DFT results

CCSD(T)//ωB97X-D3(BJ) gives the gas-phase ion-pair formation e⁻ + WBr4 → WBr3⁺ + Br⁻ + e⁻ (remark: not checked against measurements; a ground state's spin is unsure) a thermodynamic threshold energy at 0 K of 7.91 eV.

r2SCAN+rVV10 predicts that a Pt monomer on Ag(111) has a shortest distance to an Ag atom at the transition state of the lowest-barrier hop of 2.58 Å, a hTS of the easiest hop (zero at the clean surface's outermost atom) of 1.89 Å, a net atomic charge from Bader analysis at the saddle of the easiest hop of -0.44 e and an abs(ms) of the adatom from Hirshfeld partitioning, saddle point of the lowest-barrier hop of 0.00 μB.

DD-r2SCAN + one-dimensional multiphonon theory with HSE06 coupling predicts that an oxygen divacancy (V(O)–V(O)) in β-Ga2O3 (C2/m) (on the O site with 3 Ga neighbours at a mean 1.91 Å and the O site with 4 Ga neighbours at a mean 2.01 Å, net spin 1 μB at charge +3 and 0 μB at charge +2, in a metastable form at charge +2) (remark: one charge is never the lowest (negative U); the pair isn't bound at some charges; other routes probably dominate; such values missed their lab check badly, and real capture can be far faster) has a σn(T = 300 K) for direct multiphonon capture of an electron at a defect of charge +3 of 1.7e-19 cm².

dielectric-dependent r2SCAN hybrid on r2SCAN geometries gives the In vacancy at the perfect screw dislocation in InP (F-43m) (Burgers vector 1/2⟨110⟩, line along ⟨110⟩, core structure: glide set, reconstructed with a double period, one defect per 16.7 Å of line) (remark: the same calculation in r2SCAN missed its lab check in Si; a neighbour fills the vacancy at the core or in the bulk) an Eb to the dislocation (q = +1, Eb > 0 attractive) of 1.65 eV.

ωB97M-V//r2SCAN+rVV10 gives the reaction Zn* + 2 Cl* + C2H6(g) → Zn vacancy + ZnCl(C2H5)(g) + HCl(g) at a top Zn atom (originally bonded to 4 Cl) on delta-ZnCl2 (100) (1.82 nm² cell) (remark: r2SCAN+rVV10 missed its lab check on which materials etch) an overall ΔE per removed atom of 3.98 eV.

rev-vdW-DF2 gives Mo-substitutional Cu in freestanding ML 2H-MoSe2 (remark: not checked against measurements) a neutral-state formation energy (reference phases: FCC Cu, BCC Mo) of 4.94 eV.

optB86b-vdW predicts that an antiparallel stack of one upper SnS2 layer and one lower GaS layer with the AbbA BaC stacking pattern (sites lettered from the bottom, anions in capitals, strained to a common lattice) (remark: not checked against measurements) has an absolute VBM position (referenced to the vacuum above) of -6.315 eV and an energy of the conduction band bottom with the top-side vacuum level set to zero of -5.364 eV.

HSE06 + one-dimensional multiphonon theory gives As on N's site in β-Si3N4 (P63/m) (on the N site with 3 Si neighbours at a mean 1.74 Å, net spin 0 μB at charge 0 and 1 μB at charge -1) (remark: one charge is never the lowest (negative U); from an extrapolated curve; such values missed their lab check badly, and real capture can be far faster) a σn(T = 300 K) for direct multiphonon capture of an electron at a defect of charge 0 of 6e-17 cm², a σn(T = 150 K) for direct multiphonon capture of an electron at a defect of charge 0 of 7e-18 cm², a σn(T = 450 K) for direct multiphonon capture of an electron at a defect of charge 0 of 2.2e-16 cm², an electron trapping coefficient at 300 K via direct multiphonon emission, trap charge state 0 prior to capture of 8.4e-10 cm³/s and a thermal activation energy of σn near 300 K, electron capture at q = 0 of 0.09 eV.

rev-vdW-DF2 predicts that NO adsorbate on PtSi(011) with Si termination, indexed with axes b < a < c has a ΔZPVE on adsorption of 0.04 eV, a total net Bader charge summed over the adsorbate atoms of -1.71 e, a work function shift on adsorption at 1 adsorbate per 1.58 nm² of 0.24 eV and an upper end of the adsorbate's harmonic vibrational spectrum of 688 1/cm.

harmonic transition-state theory on RPBE//rev-vdW-DF2 gives the reaction RuF* + H* → Ru* + HF* on Ru/Si-terminated CsCl-type RuSi(110) (remark: the saddle is only one stage's, and another may be higher; DFT didn't follow the whole path) a log10 of the forward rate constant in site⁻¹ s⁻¹ at 200 °C and unit coverages of 5.0, a log10 of the forward rate constant in site⁻¹ s⁻¹ at 300 °C and unit coverages of 6.7, a log10 of the forward rate constant in site⁻¹ s⁻¹ at 400 °C and unit coverages of 7.8 and a 300 °C reverse rate constant per site at unit coverages, log10(k/s⁻¹) of 12.8.

r2SCAN gives the I2 stacking fault on (0001) in ZnO (P63mc) (under 2% tensile biaxial strain in the plane, repeated every 51 Å) (remark: not checked against measurements) a calculated bandgap narrowing of 0.105 eV, a valence band maximum relative to that of the perfect crystal of 0.066 eV and a CBM shift relative to the perfect crystal of -0.039 eV.

r2SCAN+SOC + Boltzmann transport with a constant mean free path gives YRhSi (Pnma) (r2SCAN structure, axes b < a < c) (remark: not checked against measurements) a transverse orbital magnetoresistance Δρ/ρ at Bλ = 100 T nm (averaged over three axes) of 1.2 %, a transverse orbital magnetoresistance Δρ/ρ at Bλ = 1000 T nm (averaged over three axes) of 28 %, a three-axis-averaged longitudinal orbital magnetoresistance at Bλ = 100 T·nm of 0.24 % and a three-axis-averaged longitudinal orbital magnetoresistance at Bλ = 1000 T·nm of 7.1 %.

scalar-relativistic ωB97M-V gives a free pair of neutral neon and thallium atoms (lowest electronic state found, relative to the separate atoms) (remark: not checked against measurements) an interatomic potential at 0.6 Å of 699.2 eV, an interatomic potential at 0.7 Å of 412.4 eV and an interatomic potential at 0.8 Å of 254.5 eV.

HSE06 on r2SCAN geometries predicts that an H atom (neighbours In at 1.88 Å (which has 5 O), In at 2.05 Å (4 O); nearest O at 2.56 and 2.57 Å) at an O vacancy holding two H (charge 0; as two H on metals; the missing O was bonded to 2 In and 1 Ga; nearest metals Ga at 1.8 Å, In at 2.1 Å, In at 2.4 Å, Ga at 3.4 Å and Zn at 3.5 Å) in amorphous In-Ga-Zn-O (In:Ga:Zn = 3:1:2) (remark: such values missed their lab check, which had only other elements; a learned potential made the glass) has a ²H quadrupole coupling C_Q (eQV_zz/h) of 0.038 MHz and an asymmetry parameter of the nuclear quadrupole interaction of 0.61.

HSE06 on r2SCAN geometries gives an O atom (bonded to 3 In and 1 Ga; 3.45 Å from the defect) at an O vacancy (charge 0; the missing O was bonded to 2 In and 2 Zn; nearest metals In at 1.8 Å, Zn at 2.0 Å, Zn at 2.1 Å, In at 2.4 Å and Zn at 3.2 Å) in amorphous In-Ga-Zn-O (In:Ga:Zn = 3:1:1) (remark: such values missed their lab check; a learned potential made the glass) a ¹⁷O quadrupole coupling C_Q (eQV_zz/h) of -1.72 MHz.

r2SCAN predicts that a Ga atom (bonded to 4 O; 3.42 Å from the defect) at interstitial H (charge -1; as H on metal; nearest metals Ga at 1.6 Å, Ga at 2.5 Å, Zn at 2.8 Å, Zn at 2.9 Å and Zn at 3.4 Å) in amorphous In-Ga-Zn oxide (In:Ga:Zn = 1:3:2) (remark: such values missed their lab check; a learned potential made the glass; usually not the lowest form at this charge; includes a lasting rearrangement of the glass) has a ⁷¹Ga NMR quadrupolar coupling parameter C_Q of -8.8 MHz and an asymmetry parameter of the nuclear quadrupole interaction of 0.72.